First-principles data

Crystal	System	Method	Remark	Binding energy to the wall (positive if they attract) [eV]
Al impurity replacing Hf at the 180° DW on (010) in the polar o-phase (Pca2_1) of HfO<sub>2</sub>	with the tetragonal pattern kept and the polar layers in register, charge -1, defect at (0, 0, 0) of the non-polar parent's cell, one defect per 53 Å² of wall	LDA on r2SCAN+rVV10 geometries	not checked against measurements; the wall slides freely from some places; uncorrected for its images' field, which can attract the wall	0.297
interstitial O at the 180° domain wall on (010) in polar orthorhombic (Pca21) Hf0.5Zr0.5O2	with the tetragonal pattern reversed and the polar layers in register, which is locally Pbca, cations ordered in planes that alternate along c, charge -2, defect at (0, 0, 0.5) of the non-polar parent's cell, one defect per 53 Å² of wall	HSE06 on r2SCAN+rVV10 geometries	not checked against measurements; the defect partly reverses its neighbours; the defect changes its form as the wall passes; a layer can be half reversed, so the wall's places are only nominal; the extra O can hold its layer partly reversed; uncorrected for its images' field, which can attract the wall	0.027